Simulation summary

CuTcO₄Br (space group C2/m, no. 12); r2SCAN+U; magnitude of the Tc quadrupole coupling constant 10.2 MHz; highest pure quadrupole resonance frequency of technetium 1.65 MHz; V_zz at the Br nucleus 69.3 ×10²¹ V/m²; (V_xx − V_yy)/V_zz at the Br site 0.34; magnitude of the Br quadrupole coupling constant 517 MHz; highest pure quadrupole resonance frequency of bromine 263 MHz
SrGa2UCl8 (space group P2/m); r2SCAN+rVV10; magnitude of the Ga quadrupole coupling constant 18.4 MHz; highest pure quadrupole resonance frequency of gallium 9.57 MHz
Sr₂Ni₃PdSb₄ (space group P4̄m2, no. 115); r2SCAN; magnitude of the Pd quadrupole coupling constant 13.7 MHz; highest pure quadrupole resonance frequency of palladium 4.10 MHz
CsGeON (space group Pca2₁, no. 29); r2SCAN; magnitude of the Ge quadrupole coupling constant 27.6 MHz; highest pure quadrupole resonance frequency of germanium 4.52 MHz; V_zz at the O nucleus 9.84 ×10²¹ V/m²; (V_xx − V_yy)/V_zz at the O site 0.12; magnitude of the O quadrupole coupling constant 6.09 MHz; highest pure quadrupole resonance frequency of oxygen 1.82 MHz
CaLaMnTiO6 (space group Pc); r2SCAN+U; magnitude of the La quadrupole coupling constant 55.8 MHz; highest pure quadrupole resonance frequency of lanthanum 11.1 MHz; V_zz at the Mn nucleus 6.04 ×10²¹ V/m²; (V_xx − V_yy)/V_zz at the Mn site 0.21; magnitude of the Mn quadrupole coupling constant 48.2 MHz; highest pure quadrupole resonance frequency of manganese 14.3 MHz
NaPd(SO4)2 (space group C2/m); r2SCAN; magnitude of the S quadrupole coupling constant 5.61 MHz; highest pure quadrupole resonance frequency of sulfur 2.89 MHz
SrCuAuGe₂ (space group I4̄m2, no. 119); r2SCAN; magnitude of the Cu quadrupole coupling constant 1.18 MHz; highest pure quadrupole resonance frequency of copper 0.592 MHz; V_zz at the Ge nucleus 5.31 ×10²¹ V/m²; (V_xx − V_yy)/V_zz at the Ge site 0.70; magnitude of the Ge quadrupole coupling constant 25.2 MHz; highest pure quadrupole resonance frequency of germanium 4.02 MHz
RbMnZnH₆ (space group P6̄m2, no. 187); r2SCAN; magnitude of the Mn quadrupole coupling constant 67.3 MHz; highest pure quadrupole resonance frequency of manganese 20.2 MHz; V_zz at the Zn nucleus 7.06 ×10²¹ V/m²; (V_xx − V_yy)/V_zz at the Zn site 0.00; magnitude of the Zn quadrupole coupling constant 20.8 MHz; highest pure quadrupole resonance frequency of zinc 6.25 MHz
ScZrTi (space group P6̄m2, no. 187); r2SCAN; magnitude of the Zr quadrupole coupling constant 24.2 MHz; highest pure quadrupole resonance frequency of zirconium 7.26 MHz; V_zz at the Ti nucleus -2.79 ×10²¹ V/m²; (V_xx − V_yy)/V_zz at the Ti site 0.00; magnitude of the Ti quadrupole coupling constant 16.6 MHz; highest pure quadrupole resonance frequency of titanium 3.57 MHz
SrNF (space group C2/m, no. 12); r2SCAN; magnitude of the N quadrupole coupling constant 0.144 MHz; highest pure quadrupole resonance frequency of nitrogen 0.132 MHz; V_zz at the F nucleus 0.62 ×10²¹ V/m²; (V_xx − V_yy)/V_zz at the F site 0.74
ZrS₂ (space group R3̄m, no. 166); r2SCAN+rVV10; magnitude of the S quadrupole coupling constant 0.358 MHz; highest pure quadrupole resonance frequency of sulfur 0.179 MHz
VCo₂Ni (space group R3̄m, no. 166); r2SCAN; magnitude of the Ni quadrupole coupling constant 7.38 MHz; highest pure quadrupole resonance frequency of nickel 3.70 MHz
GdVO3 (space group Pnma); r2SCAN+U; magnitude of the V quadrupole coupling constant 7.91 MHz; highest pure quadrupole resonance frequency of vanadium 1.69 MHz
Fr₂AgCoF₆ (space group Immm, no. 71); r2SCAN+U; magnitude of the Co quadrupole coupling constant 222 MHz; highest pure quadrupole resonance frequency of cobalt 47.5 MHz
MoPd2Zn (space group P4/mmm); r2SCAN; magnitude of the Pd quadrupole coupling constant 51.0 MHz; highest pure quadrupole resonance frequency of palladium 15.3 MHz; V_zz at the Zn nucleus -0.60 ×10²¹ V/m²; (V_xx − V_yy)/V_zz at the Zn site 0.00; magnitude of the Zn quadrupole coupling constant 1.77 MHz; highest pure quadrupole resonance frequency of zinc 0.531 MHz
K2GdF6 (space group P-62m); r2SCAN; magnitude of the Gd quadrupole coupling constant 138 MHz; highest pure quadrupole resonance frequency of gadolinium 69.1 MHz
Ba2Co2Ge2N (space group P-1); r2SCAN; magnitude of the Co quadrupole coupling constant 55.3 MHz; highest pure quadrupole resonance frequency of cobalt 11.6 MHz; V_zz at the Ge nucleus -8.92 ×10²¹ V/m²; (V_xx − V_yy)/V_zz at the Ge site 0.70; magnitude of the Ge quadrupole coupling constant 42.3 MHz; highest pure quadrupole resonance frequency of germanium 6.76 MHz
ScHfZrAl (space group Pmmm, no. 47); r2SCAN; magnitude of the Hf quadrupole coupling constant 475 MHz; highest pure quadrupole resonance frequency of hafnium 101 MHz; V_zz at the Zr nucleus -3.57 ×10²¹ V/m²; (V_xx − V_yy)/V_zz at the Zr site 0.65; magnitude of the Zr quadrupole coupling constant 15.2 MHz; highest pure quadrupole resonance frequency of zirconium 4.26 MHz
HfCo₂RuB (space group P4/mmm, no. 123); r2SCAN; magnitude of the Co quadrupole coupling constant 41.3 MHz; highest pure quadrupole resonance frequency of cobalt 8.83 MHz; V_zz at the Ru nucleus -8.39 ×10²¹ V/m²; (V_xx − V_yy)/V_zz at the Ru site 0.00; magnitude of the Ru quadrupole coupling constant 93.3 MHz; highest pure quadrupole resonance frequency of ruthenium 28.0 MHz
Y₄AlSb (space group F4̄3m, no. 216); r2SCAN; magnitude of the Sb quadrupole coupling constant 182 MHz; highest pure quadrupole resonance frequency of antimony 54.5 MHz
MgNiSi3 (space group Cmmm); r2SCAN; magnitude of the Ni quadrupole coupling constant 10.2 MHz; highest pure quadrupole resonance frequency of nickel 5.10 MHz
CaGa₂As₂ (space group R3̄m, no. 166); r2SCAN; magnitude of the Ga quadrupole coupling constant 27.2 MHz; highest pure quadrupole resonance frequency of gallium 13.6 MHz; V_zz at the As nucleus -8.01 ×10²¹ V/m²; (V_xx − V_yy)/V_zz at the As site 0.00; magnitude of the As quadrupole coupling constant 60.3 MHz; highest pure quadrupole resonance frequency of arsenic 30.1 MHz
Ru₂NbGe (space group I4/mmm, no. 139); r2SCAN; magnitude of the Nb quadrupole coupling constant 13.1 MHz; highest pure quadrupole resonance frequency of niobium 2.18 MHz; V_zz at the Ge nucleus 1.48 ×10²¹ V/m²; (V_xx − V_yy)/V_zz at the Ge site 0.00; magnitude of the Ge quadrupole coupling constant 7.02 MHz; highest pure quadrupole resonance frequency of germanium 1.17 MHz
C₁₇H₁₅BrO (space group C2, no. 5); r2SCAN+rVV10; magnitude of the Br quadrupole coupling constant 544 MHz; highest pure quadrupole resonance frequency of bromine 272 MHz